First-principles data

tetragonal strontium molybdate, element: Mo | PET-OMat, harmonic, on a structure that the potential relaxed and DFT didn't | rms displacement of Mo along one axis at 298 K from a machine-learned potential: 0.087 angstrom